GaN in P63mc, I1 stacking fault on (0001), with 10×10²⁰ free electrons per cm³ | r2SCAN meta-GGA (remark: not checked against measurements) | fault energy per unit area: 16.9 mJ/m²